DFT results

DFT (r2SCAN) gives an O atom (bonded to 1 In, 2 Ga and 1 Zn; 2.99 Å from the defect) at an O vacancy holding one H (charge -1; as H on metal; the missing O was bonded to 3 In; nearest metals In at 1.9 Å, In at 1.9 Å, In at 2.0 Å, Zn at 2.9 Å and Ga at 3.5 Å) in InGaZnO4 quenched into the amorphous state at 3 K ps⁻¹ (remark: such values missed their lab check; a learned potential made the glass; metals trap two of the electrons, and in HSE06 such forms are almost never as stable as charge +1; includes a lasting rearrangement of the glass) a quadrupole coupling C_Q of ¹⁷O of -2.21 MHz and a field-gradient asymmetry η of 0.41.
DFT (r2SCAN) predicts that Ca substituting for Al at the (01-12) twin boundary in corundum Al2O3 (substituting on the most open Al site, charge -1, one solute atom per 0.98 nm²) (remark: not checked against measurements; no finite-size charge correction) has a segregation energy from a substitutional site in bulk Al2O3 (negative if bound) of -1.17 eV.
DFT (r2SCAN) predicts that an interstitial Ta atom in beta-trisilicon tetranitride (global-minimum configuration found for each charge state) (remark: not checked against measurements) has a relaxation volume (charge +1, Fermi level at the valence band top) of 4.0 Å³ and a relaxation volume (charge +1, Fermi level at the conduction band bottom) of 6.3 Å³.
transition-state theory with Eckart tunneling on r²SCAN-D4//ωB97X-D3(BJ) predicts that the gas-phase abstraction Al(CH3CH(CH3)O)(CH3)2 + OH → Al(CH3CH(CH3)O)(CH2)(CH3) + H2O (remark: in ωB97M-V at 300 °C it's limited by collisions, so only an upper bound; overstated, as the saddle lies below the reactants; the pair may be trapped as a complex) has a log10 of the rate constant in cm³ molecule⁻¹ s⁻¹ (100 °C, high-pressure limit) of -9.2, a log10 of the rate constant in cm³ molecule⁻¹ s⁻¹ (200 °C, high-pressure limit) of -9.2, a log10 of the rate constant in cm³ molecule⁻¹ s⁻¹ (300 °C, high-pressure limit) of -9.1 and a log10 of the rate constant in cm³ molecule⁻¹ s⁻¹ (400 °C, high-pressure limit) of -9.1.
r²SCAN + T-matrix and Boltzmann transport gives a Sb dopant on an In site in cubic indium monophosphide (No. 216) (neutral point defects, number density 1·10²⁰ cm⁻³) (remark: this method missed its lab check) a lattice thermal conductivity at 300 K (free paths limited by boundaries to 20 nm) of 3.56 W/(m K), a lattice thermal conductivity at 300 K (free paths limited by boundaries to 100 nm) of 7.04 W/(m K) and a lattice thermal conductivity at 300 K (free paths limited by boundaries to 1000 nm) of 11.3 W/(m K).
r²SCAN+rVV10//rev-vdW-DF2 predicts that O3-nickel(IV) oxide (remark: not checked against measurements) has a harmonic free energy of formation at 200 °C (from solid Ni and O2 gas at 1 bar) of -0.577 eV/atom, a harmonic free energy of formation at 300 °C (from solid Ni and O2 gas at 1 bar) of -0.512 eV/atom and a harmonic free energy of formation at 400 °C (from solid Ni and O2 gas at 1 bar) of -0.447 eV/atom.
rev-vdW-DF2 gives N2(ads) on PtSi(011) (b < a < c setting) with outermost Si layer a zero-point energy change on adsorption of 0.02 eV, a net Bader charge on the adsorbate of -0.03 e, a work function change on adsorption (one adsorbate per 1.58 nm²) of -0.01 eV and a highest harmonic wavenumber of the adsorbate of 2342 cm-1.
ωB97M(2) with measured sublimation enthalpies predicts that the reaction RuOF4(g) + 2 N2H4(g) → Ru(s) + NHNH(g) + N2(g) + H2O(g) + 4 HF(g) (remark: the same calculation in ωB97M-V missed its lab check) has a reaction enthalpy at 298 K of -5.49 eV.